Calculated properties

[HSE06 + SOC] junction between ZnxCd1−xTe (x = 0.9375) and ZnS1−xTex (x = 0.875) grown on GaSb(110): CBM of ZnS0.125Te0.875 relative to Zn0.9375Cd0.0625Te = -0.240 eV, VBM of Zn0.9375Cd0.0625Te relative to ZnS0.125Te0.875 = 0.033 eV, theoretical bandgap of Zn0.9375Cd0.0625Te = 1.912 eV, theoretical bandgap of ZnS0.125Te0.875 = 1.704 eV
[HSE06 + SOC] Al0.5625Ga0.4375As/Hg0.5Zn0.5S on Al0.5625Ga0.4375As(110) (remark: this method failed a lab check: barrier for electrons): CBM of Hg0.5Zn0.5S relative to Al0.5625Ga0.4375As = -1.170 eV
[HSE06 + SOC] junction between In0.125Al0.25Ga0.625Sb and GaSb grown on InAs(001): CBM of GaSb relative to In0.125Al0.25Ga0.625Sb = -0.173 eV, VBM of In0.125Al0.25Ga0.625Sb relative to GaSb = -0.056 eV, theoretical bandgap of In0.125Al0.25Ga0.625Sb = 0.838 eV, theoretical bandgap of GaSb = 0.610 eV
[HSE06 + SOC] InP0.875Sb0.125/In0.5Ga0.5As on GaAs0.5Sb0.5(001): CBM of In0.5Ga0.5As relative to InP0.875Sb0.125 = -0.190 eV, VBM of InP0.875Sb0.125 relative to In0.5Ga0.5As = -0.073 eV, theoretical bandgap of InP0.875Sb0.125 = 0.924 eV, theoretical bandgap of In0.5Ga0.5As = 0.661 eV
[HSE06 + SOC] InP/In0.875Ga0.125As0.5625P0.4375 on InP(110): CBM of In0.875Ga0.125As0.5625P0.4375 relative to InP = -0.223 eV, VBM of InP relative to In0.875Ga0.125As0.5625P0.4375 = -0.336 eV, theoretical bandgap of InP = 1.384 eV, theoretical bandgap of In0.875Ga0.125As0.5625P0.4375 = 0.824 eV
[HSE06 + SOC] junction between AlAs1−xSbx (x = 0.6875) and AlSb grown on AlAs0.3125Sb0.6875(001): CBM of AlSb relative to AlAs0.3125Sb0.6875 = 0.042 eV, VBM of AlAs0.3125Sb0.6875 relative to AlSb = -0.245 eV, theoretical bandgap of AlAs0.3125Sb0.6875 = 1.495 eV, theoretical bandgap of AlSb = 1.293 eV
[HSE06 + SOC] junction between In0.1875Ga0.8125As0.6875P0.3125 and AlAs grown on GaAs(001): CBM of AlAs relative to In0.1875Ga0.8125As0.6875P0.3125 = 0.102 eV, VBM of In0.1875Ga0.8125As0.6875P0.3125 relative to AlAs = 0.483 eV, theoretical bandgap of In0.1875Ga0.8125As0.6875P0.3125 = 1.386 eV, theoretical bandgap of AlAs = 1.971 eV
[HSE06 + SOC] junction between InAs and GaAs1−xSbx (x = 0.125) grown on InP(110): CBM of GaAs0.875Sb0.125 relative to InAs = 0.092 eV, VBM of InAs relative to GaAs0.875Sb0.125 = -0.032 eV, theoretical bandgap of InAs = 0.375 eV, theoretical bandgap of GaAs0.875Sb0.125 = 0.435 eV
[HSE06 + SOC] MgS0.875Se0.125/Hg0.4375Zn0.5625S on GaAs(001): CBM of Hg0.4375Zn0.5625S relative to MgS0.875Se0.125 = -1.520 eV, VBM of MgS0.875Se0.125 relative to Hg0.4375Zn0.5625S = -1.000 eV, theoretical bandgap of MgS0.875Se0.125 = 4.234 eV, theoretical bandgap of Hg0.4375Zn0.5625S = 1.714 eV
[HSE06 + SOC] junction between AlxGa1−xN (x = 0.625) and AlxGa1−xN (x = 0.0625) grown on GaN(0001): CBM of Al0.0625Ga0.9375N relative to Al0.625Ga0.375N = -0.660 eV, theoretical bandgap of Al0.625Ga0.375N = 4.310 eV, theoretical bandgap of Al0.0625Ga0.9375N = 3.346 eV
[HSE06 + SOC] junction between HgxMg1−xTe (x = 0.3125) and InSb grown on InSb(110) (remark: this method failed a lab check: barrier for electrons): CBM of InSb relative to Hg0.3125Mg0.6875Te = -0.549 eV
[HSE06 + SOC] junction between GaSb and AlxGa1−xSb (x = 0.1875) grown on GaSb(001): CBM of Al0.1875Ga0.8125Sb relative to GaSb = 0.127 eV, VBM of GaSb relative to Al0.1875Ga0.8125Sb = 0.084 eV, theoretical bandgap of GaSb = 0.589 eV, theoretical bandgap of Al0.1875Ga0.8125Sb = 0.800 eV